DFT-PBEsol predicts that SrHfNi2Sb2 (R3m) (remark: doubtful: it includes the strain energy of another functional's geometry) has a ΔEf of -0.65 eV/atom.
DFT-PBEsol gives Mg5In2 (C2/m) ((100) in-plane biaxial strain of +3%) a DOS near EF (about ±0.4 eV) of 0.373 states/eV per atom and an average in-plane normal stress (+ tensile, − compressive) of 1.911 GPa.
DFT (LDA) gives NbSnS4 (P-6m2) a bulk modulus B0 of 59 GPa.
DFT-PBEsol gives HfSiC2 (P63mc) a hole effective mass (harmonic mean over directions) of 1.272 m_0.